First-principles data

Within WC, RuP4 (C2221) (remark: doubtful: it includes the strain energy of another functional's geometry) is found to have an E_form of -0.5 eV per atom.
Ba2Bi2Se7 (Imma) was studied in MS-B86bl (remark: doubtful: it includes the strain energy of another functional's geometry), where its E_form equals -0.8 eV per atom.
Within DFT (r2SCAN), CdHgSeTe (R3m) (remark: without LO-TO splitting) is found to have a top zone-centre optical mode of 172 cm⁻¹.
Zn2CdS3 (Cmc21) was studied in hybrid DFT (HSE06), where its calculated bandgap equals 2.9 eV.
PbSi8C (R3m) was studied in PET-OMat-S (machine-learned potential), where its elastic modulus C44 equals 26.98 GPa, its isotropic Poisson ratio (VRH) equals 0.342, its polycrystalline longitudinal sound velocity equals 5.460 km s⁻¹, its transverse elastic wave velocity in the polycrystal equals 2.673 km s⁻¹ and its Debye temperature from elastic wave velocities equals 329.5 K.
PdCuAsO (P4/nmm) (+0.75% biaxial strain in the (001) plane) was studied in SevenNet-l3i5 (machine-learned potential), where its ΔE vs. the undeformed cell equals 1.167 meV/atom and its mean in-plane stress (negative in compression) equals 1.441 GPa.
RePt2SSe5 (P3m1) was studied in BEEF-vdW (remark: doubtful: it relaxed to a cell whose proportions differ from the given one's by over 8%), where its net magnetic moment μ equals 0.1 Bohr magnetons per atom.
carbon disulfide (P63/mmc) was studied in r2SCAN+D3(BJ), where its density of states within about 0.2 eV of the Fermi energy equals 0.540 states/eV per atom and its ΔE relative to Pa-3 equals 1564 meV/atom.
Np2S5 (P42/nmc) was studied in DFT (PBEsol) (remark: doubtful: the k-mesh, or the interpolation on it, may be too coarse), where its net magnetic moment μ equals 0.9 Bohr magnetons per atom.
Within DFT (PBEsol), Ta4Co5 (I4/mmm) is found to have a density of states within about 0.2 eV of the Fermi energy of 0.988 states/eV per atom.
Within Stillinger-Weber (force field), Zn4S2SeTe (P3m1) is found to have a bulk modulus of 98 GPa.
Ir3Al3Si (R-3m) was studied in hybrid DFT (HSE06), where its mean atomic volume equals 15 Å^3/atom.
C8H6BrN3O2 (P-1) was studied in vdW-DF3-opt2, where its calculated bandgap equals 2.7 eV.
Within hybrid DFT (HSE06), RbMgCuTe2 (I-4m2) (+2% uniaxial strain along [110]) is found to have a calculated bandgap of 2.6 eV.
manganese gallium selenide (I-4) (+1% uniaxial strain along [001]) was studied in hybrid DFT (HSE06), where its strain averaged over the two transverse directions equals -0.393 %.
Within DFT (PBEsol), Sr4N2HCl (R-3m) is found to have an E_form of -1.1 eV per atom.
Within DFT-LDA, YGaF6 (Fm-3m) (remark: doubtful) is found to have a mh* (harmonic average over directions) of 3.622 m0.
Within DFT (PBEsol), Ca2LiGe3Al4 (P-4m2) is found to have a calculated bandgap of 0.0 eV.
Within r2SCAN+D4, PICl6 (P-421m) is found to have a reflectance at 589 nm of 12.07 %, a refractive index at 589 nm of 2.065, an optical extinction coefficient at a wavelength of 589 nm of 0.000, a refractive index at 193 nm of 1.688 and an optical extinction coefficient at a wavelength of 193 nm of 0.100.
Within EAM (force field), Co3Pt4Cu (P4/mmm) is found to have a bulk modulus of 225 GPa.
As measured, Cd (P63/mmc) has a band gap of 0 eV (a metal, no gap). Within WC, hcp cadmium (P63/mmc) is found to have a calculated bandgap of 0.0 eV.
CdTiTeO6 (P-31c) was studied in DFT (PBEsol), where its conduction-band effective mass equals 0.51 m0.
Within r2SCAN+SOC, Li2CuTaSe2S2 (Fmm2) is found to have a calculated bandgap of 1.2 eV.
WAlS4 (Cmmm) was studied in BEEF-vdW (remark: without LO-TO splitting), where its top zone-centre optical mode equals 423 cm⁻¹.